Simulation summary

[rVV10] C10H10Au2Cl2N2S2 (P-1): bulk elastic modulus = 14 GPa
[SevenNet-0 (machine-learned potential)] Sr3Pb2O7 (Cmcm): max. Γ phonon freq. (computed cell) = 577.9 1/cm